{"compound": "bixbyite indium oxide", "system": "indium-site nickel (Ni_In), charge 0, spin 1/2, on the In site with 6 O at a mean 2.18 Å, about Ci symmetry, nucleus: In with 6 O at 2.12 to 2.24 Å, 3.79 Å from the atom with the most spin, mean of 2 alike", "method": "PBEsol on HSE06 geometries", "remark": "the isotropic part lacks core polarization", "indium-115 isotropic HFC constant [MHz]": 0.61, "¹¹⁵In anisotropic HF coupling A_aniso (A∥ = A_iso + 2A_aniso) [MHz]": -0.30}
{"compound": "IGZO (InGaZnO4)", "space_group": "#10", "system": "vacancy–magnesium complex (V_Zn–Mg_Zn), Ga and Zn ordered in rows, charge -1, spin 1/2, about C1 symmetry, nucleus: In with 6 O at 2.09 to 2.24 Å, 4.73 Å from the atom with the most spin", "method": "DD-PBE0 on HSE06 geometries", "remark": "this charge is never the stable one; the isotropic part lacks core polarization", "indium-115 isotropic HFC constant [MHz]": -14.7, "¹¹⁵In anisotropic HF coupling A_aniso (A∥ = A_iso + 2A_aniso) [MHz]": 0.60}